DFT results

| Crystal | Symmetry | System | Theory | Remark | IP [eV] |
|---|---|---|---|---|---|
| BeP2 | P41212 | (001) surface, 12.7 Å film | r²SCAN | - | 5.61 |
| BaCaAsF | - | thin film exposing the (101) face, about 8 Å thick (on the ordered crystal's own axes) | EV93 | - | 3.10 |
| NaLiBe2P2 | P-3m1 | (11-20) surface plane, 5.5 Å film | HSE06 | - | 5.07 |
| Hg2ZnTe3 | I-4m2 | (100) surface plane, 6.7 Å film | r²SCAN | - | 5.13 |
| TiRhAs | - | thin film exposing the (110) face, about 8 Å thick (on the ordered crystal's own axes) | PBEsol | - | 4.23 |
| NaSnF2Cl | P21/m | (001) surface, 7.7 Å film | r²SCAN | - | 6.24 |
| CaLaAsSe | R3m | (11-20) surface plane, 8.6 Å film | r²SCAN | - | 3.96 |
| low-temperature orthorhombic NaCN | Pmmn | (001) surface plane, 4.9 Å film | HISS | - | 8.82 |
| TlCdInBr6 | P312 | (11-20) surface plane, 10.5 Å film | HISS | - | 8.01 |
| GaAl4N5 | I4/m | (110) surface, 13.7 Å film | r²SCAN | - | 5.34 |
| CdI2 | R-3m | ultrathin sheet, 4 layers | LDA | - | 6.34 |
| HMnCl3 | P-1 | sheet, 2 layers | r²SCAN | not the ground state | 6.53 |
| CeCoC2 | Cc | (010) surface, 5.2 Å film | HSE06 | - | 3.38 |
| BeCdZnTe3 | P3m1 | (11-20) surface plane, 4.3 Å film | r²SCAN | - | 5.79 |
| CrS2 | R3m | ultrathin sheet, 3 layers | HISS | doubtful | 6.48 |
| CoPbO6At | P312 | (11-20) surface, 5.2 Å film | r²SCAN | - | 5.87 |
| CdHgS2 | P3m1 | (11-20) surface plane, 4.1 Å film | r²SCAN | - | 6.00 |
| MgZn2N2 | P-3m1 | (10-11) surface, 12.8 Å film | PBEsol | - | 4.01 |
| K2TeBr4I2 | C2/m | (001) surface plane, 6.4 Å film | HISS | - | 6.68 |
| AgZnVO4 | I-4 | (100) surface, 12.6 Å film | PBEsol+U | - | 6.73 |
| Sn2Te5 | C2/m | (100) surface, 11.7 Å film | HISS | - | 5.18 |
| Ca2VO4 | - | (010) film, about 14 Å thick (on the ordered crystal's own axes) | LDA | - | 2.60 |
| Rb2LiCoCl6 | P-3m1 | (11-20) surface plane, 6.8 Å film | r2SCAN+rVV10 | - | 6.51 |
| KZnP | P6_3/mmc | (11-20) surface plane, 6.1 Å film | rVV10 | - | 4.06 |
| Cs2MoOBr5 | I4mm | (100) surface plane, 7.5 Å film | LDA | - | 5.43 |
| SrCoSeO6 | P312 | (11-20) surface, 7.3 Å film | HISS | doubtful: this k-mesh is coarse for a metal | 8.53 |
| Rb4SSe | P4/mmm | (101) surface plane, 18.0 Å film | HISS | - | 3.68 |
| ScO2 | C2/m | (010) surface plane, 8.4 Å film | HSE06 | - | 5.47 |
| InBr3 | C2/m | sheet, 1 layer | r²SCAN | - | 7.68 |
| Ga3Al2P5 | C2 | (100) surface plane, 12.9 Å film | HSE06 | - | 5.22 |
| TeO2 | Fdd2 | (010) surface plane, 7.9 Å film | r²SCAN | - | 6.45 |
| ScTlGeBr6 | P312 | (11-20) surface plane, 3.5 Å film | PBEsol | - | 6.27 |